| Formula | Symmetry | Case | Theory | Result |
|---|---|---|---|---|
| NaBiSSe | No. 109 | -1% biaxial strain in the (110) plane | PBE | ε<sub>⊥</sub> (normal to the (110) plane) 0.719 % |
| MgCdCl4 (magnesium cadmium chloride) | - | isolated sheet | HSE06@PBE | conduction band minimum below the vacuum level 3.41 eV |